{"formula": "LiLaSnP2", "sg": "Pmmm", "xc": "GGA-PBEsol", "density of states N(E) averaged over approximately EF ± 0.4 eV [states/eV per atom]": 0.326}
{"formula": "WMoCuAl5", "sg": "P4/mmm", "case": "neutral antisite Al on the Cu sublattice (Al_Cu), 32-atom cell", "xc": "GGA-PBEsol", "remark": "doubtful", "density of states N(E) averaged over approximately EF ± 0.4 eV [states/eV per atom]": 0.247}
{"formula": "PtCuNi", "sg": "F-43m", "case": "neutral Ni vacancy (V_Ni), 24-atom cell", "xc": "GGA-PBEsol", "density of states N(E) averaged over approximately EF ± 0.4 eV [states/eV per atom]": 1.285, "spin polarisation of the electronic states near the Fermi level [%]": -49.16, "total spin magnetic moment of the cell [μB]": 7.226, "maximum spin magnetic moment on a single atom [μB]": 0.822}
{"formula": "TiTaSi4", "sg": "F222", "xc": "revPBE", "density of states N(E) averaged over approximately EF ± 0.4 eV [states/eV per atom]": 0.274}